Formula, Space group, System, Theory, Surface energy σ [J m-2]
Pt₃AgSn₄, P6₃/mmc, (303̄1) slab, r²SCAN+rVV10, 1.33
Co₃Cu₆Ag₂Au₂Al₆, I4/mmm, (001) slab, r²SCAN, 0.99